Ag₂O₄PdPt [P2/m] / DFT-r2SCAN / mean bond length at the Pd site for 4-fold coordination: 2.024 Å / mean bond length at the Pt site for 4-fold coordination: 2.015 Å